First-principles data

1. the gas-phase dissociation SnH2(vinyl) → SnH(vinyl) + H: CCSD(T)//ωB97X-D3(BJ) (remark: not checked against measurements) bond dissociation energy at 0 K 1.91 eV
2. dipolar dissociation (DD) channel e⁻ + HfF3Cl → F⁻ + [HfF2Cl]⁺ + e⁻ (gas phase): ωB97M-V//ωB97X-D3(BJ) (remark: not checked against measurements) thermochemical threshold energy at 0 K 11.51 eV